## intermetallic Y2TlAg (Fm-3m, cubic)
DFT (LDA) results
E_f: -0.46 eV atom⁻¹